Computed values

Task: estimate the DFT-r2SCAN result for GeLi8N2O3 (space group I-4m2).
Answer: crystal density 2.88 g/cm3, formation energy ΔE_cp relative to the most competing phases 46 meV atom⁻¹ and cohesive energy of the solid 3.90 eV atom⁻¹

Task: estimate the r²SCAN+rVV10 result for Sb4Ta3 (space group P63/m).
Answer: crystal density 9.55 g/cm3, formation energy ΔE_cp relative to the most competing phases 228 meV atom⁻¹, cohesive energy of the solid 5.15 eV atom⁻¹ and density of states at the Fermi level 0.32 per eV per atom

Task: estimate the DFT-r2SCAN result for As6CuMg8 (space group P31m).
Answer: crystal density 3.82 g/cm3, formation energy ΔE_cp relative to the most competing phases 73 meV atom⁻¹, cohesive energy of the solid 2.96 eV atom⁻¹ and density of states at the Fermi level 0.33 per eV per atom

Task: estimate the r²SCAN+rVV10 result for Bi2O2Pd2Te (space group I4mm).
Answer: crystal density 10.08 g/cm3, formation energy ΔE_cp relative to the most competing phases 174 meV atom⁻¹, cohesive energy of the solid 3.83 eV atom⁻¹ and density of states at the Fermi level 0.16 per eV per atom

Q: What does DFT-r2SCAN give for iron dioxide (space group P42/mnm)?
A: The crystal density is 4.94 g/cm3, the formation energy ΔE_cp relative to the most competing phases is -11 meV atom⁻¹ and the cohesive energy of the solid is 4.87 eV atom⁻¹.

Q: What does r²SCAN+U give for La5V2O12 (space group C2)?
A: The crystal density is 5.73 g/cm3 and the formation energy ΔE_cp relative to the most competing phases is 26 meV atom⁻¹.

Q: What does r²SCAN+rVV10 give for TiSeF8 (space group P41)?
A: The crystal density is 2.85 g/cm3, the formation energy ΔE_cp relative to the most competing phases is 35 meV atom⁻¹ and the cohesive energy of the solid is 4.18 eV atom⁻¹.

Task: estimate the r²SCAN+rVV10 result for Ag3Bi2Sn5 (space group Pm).
Answer: crystal density 7.49 g/cm3, formation energy ΔE_cp relative to the most competing phases 29 meV atom⁻¹, cohesive energy of the solid 3.16 eV atom⁻¹ and density of states at the Fermi level 0.15 per eV per atom

Q: What does DFT-r2SCAN give for Be5MgP4 (space group P2/m)?
A: The crystal density is 2.33 g/cm3 and the cohesive energy of the solid is 3.87 eV atom⁻¹.

Task: estimate the DFT-r2SCAN result for Co2Pd2Sn3Zr3 (space group I-4m2).
Answer: crystal density 8.36 g/cm3, formation energy ΔE_cp relative to the most competing phases 45 meV atom⁻¹, cohesive energy of the solid 5.08 eV atom⁻¹ and density of states at the Fermi level 0.17 per eV per atom

Q: What does DFT-r2SCAN give for Zn2WO5 (space group Pc)?
A: The crystal density is 6.82 g/cm3, the formation energy ΔE_cp relative to the most competing phases is 61 meV atom⁻¹ and the cohesive energy of the solid is 5.09 eV atom⁻¹.

Q: What does DFT-r2SCAN give for Mn4MoRu3 (space group P-6m2)?
A: The crystal density is 9.22 g/cm3, the formation energy ΔE_cp relative to the most competing phases is 123 meV atom⁻¹, the cohesive energy of the solid is 4.67 eV atom⁻¹ and the density of states at the Fermi level is 0.88 per eV per atom.